Simulation summary

Within TM, SrInAlTe4 (space group P4/nbm) (remark: doubtful: it includes the strain energy of another functional's geometry) is found to have a formation energy per atom of -0.81 eV per atom. The (11-20) face of LiBaP (space group P6_3/mmc) (6.7 Å slab) was studied in hybrid DFT (HSE06), where its CBM depth below vacuum equals 2.46 eV.